{"compound": "orthorhombic Nb-W compound NbW5", "space_group": "Cmmm", "system": "P = 6 GPa", "method": "DFT-PBEsol", "lattice parameter a [angstrom]": 3.147, "b-axis lattice constant [angstrom]": 4.452, "cell parameter along the c axis [angstrom]": 13.39, "density [g/cc]": 17.92, "mean nearest-neighbor separation [angstrom]": 2.709, "shortest center-to-vertex distance in the W coordination polyhedron [angstrom]": 2.704}